formula, symmetry, system, theory, result
ordered Cd₀.₅Zn₀.₅In₂O₄, F4̄3m, -, MACE-MPA-0+D3(BJ) (machine-learned potential), compression modulus 137 GPa
PbSe₂O₅, P2₁/c, -1.5% axial strain along [010] at fixed cross-section, DFT (r2SCAN), reciprocal of the direction-averaged inverse hole effective mass 1.510 m0; energy difference ΔE with respect to the unstrained lattice 1.192 meV atom⁻¹; stress along the uniaxial loading direction (positive for tension) -1.195 GPa